Computed values

r²SCAN run on anti-NiAs-type NbN, (0001) plane strained biaxially by +2% finished: lattice constant a = 3.029 Å, lattice constant c = 5.527 Å, density = 8.088 g/cm³, mean distance to the nearest neighbour = 2.229 Å, shortest distance from N to its first shell of neighbours = 2.229 Å, longest distance from N to its first shell of neighbours = 2.229 Å [experiment: unstrained NbN (B1 (NaCl), Fm-3m): density = 8.43 g/cm³; unstrained NbN (δ', P63/mmc): a = 2.97, c = 5.55 Å]